Computed values

tetragonal CsK₂AgO in P4/mmm was studied in r²SCAN+rVV10, where its average volume per atom equals 32.3 Å³ per atom.
Within r²SCAN+rVV10, orthorhombic RbCmSiS₄ in Pnma is found to have an average volume per atom of 25.5 Å³ per atom.